Calculated properties

When LiTlPtF6 in P-31c is calculated with HSE06, the computed minimum vertical gap between the valence and conduction bands is 4.18 eV, the computed band gap including spin-orbit coupling is 4.17 eV and the computed minimum direct band gap with spin-orbit coupling is 4.20 eV. We ran HSE06 on C3H3O2N4I in P-1 and found that its computed minimum vertical gap between the valence and conduction bands is 3.06 eV, its computed band gap including spin-orbit coupling is 2.92 eV and its computed minimum direct band gap with spin-orbit coupling is 2.97 eV. When K2CaCeO4 in P2/m is calculated with HSE06, the computed minimum vertical gap between the valence and conduction bands is 4.12 eV and the computed band gap including spin-orbit coupling is 4.04 eV. We ran r2SCAN on YTa(PO4)2(SO4) in Cc and found that its computed minimum vertical gap between the valence and conduction bands is 3.66 eV and its computed band gap including spin-orbit coupling is 3.60 eV.